| Compound | Space group | Case | Method | CBM effective mass [mₑ] |
|---|---|---|---|---|
| SrS | Pm-3m | at 4.5 GPa | rSCAN | 0.35 |